First-principles data

DD-PBE0 + transition-state theory with r²SCAN prefactors gives H interstitial defect in amorphous InGaZnO4 (structure 5, 168 atoms per cell) (remark: a learned potential made the glass; the activation energy is too high, to judge by measurements) an activation energy of the defect diffusion coefficient, charge +1, 100–400 °C of 1.17 eV and a log₁₀(D₀ / cm² s⁻¹) for charge state +1, 100–400 °C of -2.0.